First-principles data

At the r²SCAN level, the (010) surface of CuPt2Co2 (Imm2, No. 44) (7.2 Å thick) shows a specific surface energy of 1.92 J m-2.

At the r²SCAN level, the (100) surface of CrRu2 (Pnma) (7.7 Å film) shows a specific surface energy of 3.14 J m-2.